When an O atom (bonded to 3 In and 1 Ga; 3.47 Å from the defect) at interstitial H (charge +1; as a hydroxyl; nearest metals In at 2.5 Å, In at 2.7 Å, Ga at 2.7 Å, Ga at 2.9 Å and In at 3.1 Å) in a-InGaZnO4 is calculated with HSE06 on r²SCAN geometries (remark: such values missed their lab check; a learned potential made the glass), the quadrupole coupling C_Q of ¹⁷O is -2.51 MHz.